Computed values

We ran DFT-r2SCAN on rhombohedral Ta2W2C3 [No. 166] and found that its cell volume per atom is 12 Å^3/atom.
When monoclinic Ag2IrWO6 [No. 10] is calculated with DFT-r2SCAN, the cell volume per atom is 14 Å^3/atom.
We ran DFT-r2SCAN on trigonal Zr2(CN2)N2 [No. 164] and found that its cell volume per atom is 13 Å^3/atom.
When orthorhombic ZnAl2GeSe6 [No. 43] is calculated with r2SCAN+rVV10, the cell volume per atom is 25 Å^3/atom.